## reaction Ti(CH3CH(CH3)O)4* + H* → Ti(CH3CH(CH3)O)3* + CH3CH(CH3)OH* on N/Ti-terminated TiN(100)
rev-vdW-DF2 results
remark: the saddle is only one stage's, and another may be higher; DFT didn't follow the whole path
Ti-O distance in the transition state (breaking bond): 3.91 Å
O-H distance in the transition state (forming bond): 0.99 Å
magnitude of the transition state's imaginary frequency (rigid slab): 55 cm-1
net Bader charge on the adsorbate in the transition state: -0.38 e
zero-point correction to the forward barrier: 0.13 eV

## formation of SiCl2* and an adsorbed iodine atom from SiCl2I* on silicon-terminated C49-type TiSi2(021) (Miller indices for a < c < b)
rev-vdW-DF2 results
remark: this method missed its lab check; the surface itself rearranges; a bond is so stretched that an adsorbate may be little more than its pieces
activation barrier from the adsorbed reactant: 0.38 eV

## gas-phase reaction SiH3(NEt2) → SiH2(NEt2) + H
PBE0-D3(BJ) results
bond dissociation enthalpy at 298 K: 350.2 kJ/mol
reaction entropy at 298 K and 1 bar: 116 J/(mol K)

## electron-induced cleavage of a free AsH(SiH3) molecule into neutral AsH, the SiH3⁺ fragment ion and 2 outgoing electrons
CCSD(T)//ωB97X-D3(BJ) results
remark: not checked against measurements
thermochemical threshold energy at 0 K: 10.60 eV